Fe2CoNi (Cm)
functional: LDA
density of states within about 0.2 eV of the Fermi level: 0.996 states/eV per atom
mean Fermi velocity: 2.434 10⁵ m/s
spin polarisation near the Fermi level: -56.95 %
largest spin moment on one atom: 2.538 μB

CeIr2Si2 (I4/mmm), (100) surface, 4.1 Å film
functional: PBEsol
density of states within about 0.2 eV of the Fermi level: 1.583 states/eV per atom

RhNiAl2 (No. 123)
functional: PBEsol
density of states within about 0.2 eV of the Fermi level: 0.441 states/eV per atom
mean Fermi velocity: 4.483 10⁵ m/s

hexagonal magnesium diboride
functional: PW91
density of states within about 0.2 eV of the Fermi level: 0.229 states/eV per atom
mean Fermi velocity: 8.437 10⁵ m/s

TaWSi4 (No. 65), (010) surface, 15.9 Å thick
functional: r2SCAN
density of states within about 0.2 eV of the Fermi level: 0.296 states/eV per atom

ordered Hf0.5Zr0.5N (No. 59), (001) surface, 16.5 Å thick
functional: PBE
density of states within about 0.2 eV of the Fermi level: 0.338 states/eV per atom

CaZrNP (R3m)
functional: BLYP
density of states within about 0.2 eV of the Fermi level: 0.155 states/eV per atom
mean Fermi velocity: 5.108 10⁵ m/s

W2Mo (No. 139)
functional: LDA
density of states within about 0.2 eV of the Fermi level: 0.534 states/eV per atom
mean Fermi velocity: 7.182 10⁵ m/s